First-principles data

[optB88-vdW] AuGaS2 (I-42d, No. 122): ΔHf = -0.47 eV atom⁻¹
[r2SCAN] half-Heusler MgCuSb: ΔHf = -0.34 eV atom⁻¹
[PET-MAD-S 1.6 (machine-learned potential)] Rb3Sc3Te4Se2 (C2/m, No. 12): ΔHf = -1.61 eV atom⁻¹
[TM] ScTaN2 (P63/mmc, No. 194): ΔHf = -1.75 eV atom⁻¹
[BEEF-vdW] Cu2CdGeSTe3 (Cm): ΔHf = -0.23 eV atom⁻¹
[rev-vdW-DF2] Nb3TiC4 (Cmmm, No. 65): ΔHf = -0.76 eV atom⁻¹
[HSE06+D3(BJ)] ordered VPtS3Te0.5Se0.5 (Cm, No. 8): ΔHf = -0.75 eV atom⁻¹
[r2SCAN] chalcopyrite silver aluminum sulfide: ΔHf = -0.93 eV atom⁻¹
[SevenNet-0 (machine-learned potential)] Ag2Al (I4/mmm, No. 139): ΔHf = -0.07 eV atom⁻¹
[PBEsol] PtRh2Zn (Cmmm, No. 65): ΔHf = -0.19 eV atom⁻¹
[PBEsol] CrMnAl (I4mm, No. 107): ΔHf = -0.24 eV atom⁻¹
[PET-OMat-S (machine-learned potential)] Ge5C3 (Cm, No. 8): ΔHf = 0.60 eV atom⁻¹